Simulation summary

Q: What does r²SCAN give for tetragonal IrRb4O4(100) surface (I4/m, no. 87) (4.1 Å thick film) (remark: not the ground state)?
A: The net spin moment is 0.3 μB/atom.

Task: estimate the HSE result for trigonal Cd2EuSb2(0001) surface (P-3m1, no. 164) (22.3 Å thick film).
Answer: net spin moment 1.4 μB/atom